DFT results

We ran rVV10 on Zn$_{3}$Sb$_{2}$P$_{4}$ in P$\bar{4}$3m, #215 (remark: doubtful) and found that its D(E) averaged from about 0.2 eV below to about 0.2 eV above E$_{F}$ is 0.178 states/eV per atom. We ran DFT (r2SCAN) on NbWMo$_{2}$ in Cmm2, #35 (+3% uniaxial strain along [100]) and found that its D(E) averaged from about 0.2 eV below to about 0.2 eV above E$_{F}$ is 0.469 states/eV per atom and its mean magnitude of the group velocity on the Fermi surface is 6.974 10⁵ m/s. When WTiMo2Te8 in Pm is calculated with PBE+D3(BJ), the volume per atom is 24.2 Å3/atom. When Ta$_{2}$NbWC$_{4}$ in P$\bar{6}$m2, #187 (-3% biaxial strain in the (0001) plane, other dimensions held) is calculated with DFT (r2SCAN), the average nearest-neighbor distance is 2.194 Å, the distance from carbon to the closest atom in its first coordination shell is 2.172 Å and the distance from C to its farthest first-shell neighbor is 2.253 Å. We ran HSE06@PBE on NaBaZrBiO$_{6}$ in F$\bar{4}$3m, #216 (-1.2% biaxial strain in the (001) plane) and found that its calculated minimum direct band gap is 3.073 eV. We ran HSE06@PBE on Mo$_{2}$S$_{3}$Te in P3m1, #156 and found that its calculated minimum direct band gap is 1.322 eV. We ran PET-OMat-S (machine-learned potential) on CdZnO2 in R3m (-1% biaxial strain in the (0001) plane) (remark: without LO-TO splitting) and found that its maximum zone-center phonon frequency (no LO-TO splitting) is 524 1/cm. We ran optB88-vdW on Fe$_{2}$GeN$_{4}$ in Fd$\bar{3}$m, #227 and found that its D(E) averaged from about 0.4 eV below to about 0.4 eV above E$_{F}$ is 0.534 states/eV per atom, its degree of spin polarisation around E$_{F}$ is -56.48 % and its maximum local spin moment is 1.716 Bohr magnetons.